First-principles data

| Formula | Space group | System | Method | Remark | Result | experimental value |
|---|---|---|---|---|---|---|
| MgCdZnO3 | Cm | - | DFT (r2SCAN) | - | computed energy gap 1.3 eV | - |
| tetragonal Ti-Pd-Au compound TiPdAu | #107 | -1.5% biaxial strain in the (110) plane | DFT-PBEsol | - | volume 15 Å3/atom | - |
| monoclinic magnesium yttrium fluoride (MgY2F8) | #12 | -1.5% uniaxial strain along [010] | DFT-PBEsol | - | volume 13 Å3/atom | - |
| cubic Sc-Co-Sn compound ScCo2Sn | #225 | +1.5% biaxial strain in the (001) plane | DFT (r2SCAN) | without LO-TO splitting | highest phonon wavenumber at q = 0 (without LO–TO splitting) 268 1/cm | - |
| trigonal GaAl2P2As | #156 | at 1 GPa | PBE0-1/3 | - | computed lowest direct bandgap 3.881 eV | - |
| rhombohedral ordered In0.5Al0.5N | #166 | at 10 GPa | DFT (LDA) | - | computed energy gap 2.1 eV | In0.5Al0.5N (alloy, wurtzite, P63mc): optical gap 2.56 eV (film, sputtered on sapphire, degenerate n-type 10^20-10^21 cm-3, Burstein-Moss shifted) |
| Ta2TiMoP4 | Pmm2 | - | rMS-RPBEl | doubtful: it includes the strain energy of another functional's geometry | formation energy -0.9 eV/atom | - |
| rhombohedral B5P3AsSb | #160 | +5.4% shear strain between [1-100] and [0001] | PET-OMat-S (machine-learned potential) | - | softest optical mode frequency at q = 0 (negative if unstable) 85.69 1/cm | - |
| orthorhombic ScSO | #64 | - | DFT-PBEsol | - | bulk modulus B0 126 GPa | - |
| orthorhombic beryllium mercury manganese selenide (BeHgMnSe3) | #44 | - | hybrid DFT (HSE06) | not the ground state | largest atomic spin magnetic moment 4.542 Bohr magnetons | - |
| trigonal rubidium silver telluride (RbAg3Te2) | #164 | - | MACE-MPA-0 (machine-learned potential) | doubtful: it relaxed to a cell whose proportions differ from the given one's by over 8% | C44 8.83 GPa; polycrystalline Poisson's ratio ν (Hill average) 0.272; longitudinal wave velocity of the polycrystalline aggregate 2.034 km s⁻¹; polycrystalline shear wave velocity 1.139 km s⁻¹; Debye temperature derived from elastic moduli 112.0 K | - |
| trigonal Pd3SeS5 | #156 | - | SG4 | doubtful: it includes the strain energy of another functional's geometry | formation energy -0.2 eV/atom | - |
| Al7P2Sb5 | R3m | - | DFT (r2SCAN) | doubtful | c-axis κ_lat at 300 K 18.76 W/(m K) | - |
| trigonal Mg3Mn3Se4Te2 | #156 | on the lattice of Mg3Zn3Se4Te2 | hybrid DFT (HSE06) | - | largest atomic spin magnetic moment 4.525 Bohr magnetons | - |
| tetragonal scandium telluride (Sc2Te) | #139 | -1.5% biaxial strain in the (001) plane | DFT (LDA) | - | computed energy gap 0.0 eV | - |
| Ag2SCl6 | C2/m | - | HISS | without LO-TO splitting | highest phonon wavenumber at q = 0 (without LO–TO splitting) 310 1/cm | - |
| tetragonal Li2CdSiSe4 | #82 | -2.4% uniaxial strain along [100], other dimensions held | hybrid DFT (HSE06) | - | computed lowest direct bandgap 3.510 eV; E_strain 2.253 meV/atom; longitudinal stress in uniaxial tension (+) or compression (−) -1.249 GPa | - |
| Mg3Zn3S2TeSe3 | Cm | - | PET-MAD-S 1.6 (machine-learned potential) | - | polycrystalline shear wave velocity 2.389 km s⁻¹; Debye temperature derived from elastic moduli 274.9 K | - |
| tetragonal Ga4As2PSb | #82 | - | SCAN | doubtful: it includes the strain energy of another functional's geometry | formation energy -0.3 eV/atom | - |
| Sr2OsRuFe2Si4 | C222 | - | DFT-PBEsol | not the ground state; without LO-TO splitting | highest phonon wavenumber at q = 0 (without LO–TO splitting) 431 1/cm | - |
| γ'-molybdenum monocarbide | #194 | on the lattice of MoN | DFT (r2SCAN) | - | softest optical mode frequency at q = 0 (negative if unstable) 154.6 1/cm | - |
| MnCo7 | Fm-3m | - | DFT (r2SCAN) | - | density ρ 8.680 g/cm3; average nearest-neighbor distance 2.510 Å; lattice parameter along the a axis 7.099 Å; mean bond length between the Co site and its 12 nearest neighbours 2.510 Å | - |
| monoclinic arsenic trisulfide | #12 | - | HSE06+D3(BJ) | doubtful: it includes the strain energy of another functional's geometry | formation energy -0.2 eV/atom | As2S3 (amorphous): formation enthalpy -66.9 kJ/mol (298.15 K) |
| tetragonal ordered In2.5Ga0.5S4 | #82 | at 4 GPa | PET-OMAD-S (machine-learned potential) | - | volume 21 Å3/atom | - |
| trigonal GaSiO3 | #162 | - | r²SCAN+D4 | - | computed lowest direct bandgap 4.669 eV | - |
| rhombohedral ordered InP0.75As0.25 | #166 | - | MACE-MPA-0 (machine-learned potential) | - | softest optical mode frequency at q = 0 (negative if unstable) 54.19 1/cm | - |
| monoclinic MgCdZn2TeSe3 | #8 | +2.25% shear strain between [010] and [001] | hybrid DFT (HSE06) | - | computed lowest direct bandgap 2.153 eV | - |
| monoclinic CuBrCl | #10 | - | rVV10 | - | magnetization M 0.1 μ_B/atom | - |
| tetragonal Cd2OTe | #122 | +3% biaxial strain in the (001) plane | DFT (r2SCAN) | doubtful: the gap is so narrow that the bands may be crossed or inverted | computed energy gap 0.1 eV | - |
| trigonal Si3C | #164 | - | GFN1-xTB (tight binding) | - | volume 16 Å3/atom | - |
| rhombohedral GaAlPAs | #160 | -1% uniaxial strain along [0001] | hybrid DFT (HSE06) | - | computed lowest direct bandgap 2.057 eV; E_strain 1.093 meV/atom; longitudinal stress in uniaxial tension (+) or compression (−) -1.532 GPa | - |
| hexagonal Ru-Ni compound Ru5Ni | #187 | +3.6% uniaxial strain along [1-100], other dimensions held | PET-OMat-S (machine-learned potential) | - | E_strain 24.23 meV/atom; longitudinal stress in uniaxial tension (+) or compression (−) 15.40 GPa | - |